1. Mn2S6Ti, neutral Mn-site vacancy (V_Mn) in a sheet, 27-atom cell: r2SCAN meta-GGA IP 5.90 eV
2. Zr2Sn3S7Se3 (space group Cm), sheet, 1 layer: HSE06+D3 IP 6.81 eV
3. γ′-GaSe, two-dimensional structure, 3 layers: TASK IP 5.49 eV [lab value: GaSe (phase not stated): ionisation energy 5.4 eV]
4. BaO8RuV2(10-10) surface (space group P-3m1, No. 164), 9.5 Å film: DFT (PBEsol) IP 4.09 eV
5. Ge5Si (space group C2/m), (110) surface, 7.6 Å film, hydrogen-capped: DFT (PBEsol) IP 4.81 eV
6. BCdLiO3(001) surface (space group P-1, No. 2), 5.5 Å film: BEEF-vdW IP 6.14 eV
7. Br4HK5(100) surface (space group I4/mmm, No. 139), 9.2 Å film: r2SCAN meta-GGA IP 4.62 eV
8. Te2W, Se incorporated on the Te sublattice (Se_Te) in a sheet, 4.17% Se: TPSS IP 4.81 eV
9. orthorhombic perovskite CdO3Sn(001) surface, 11.0 Å film: r2SCAN meta-GGA IP 6.84 eV
10. Ba4F10Sn(101) surface (space group I4/m, No. 87), 10.3 Å film: HSE06 hybrid DFT IP 5.75 eV
11. Al2AsIn2P3(11-20) surface (space group P3m1, No. 156), 4.0 Å film: r2SCAN meta-GGA IP 5.93 eV
12. HfZrVS6 (space group Cm), sheet, 2 layers: r²SCAN+D3(BJ)-ATM IP 6.33 eV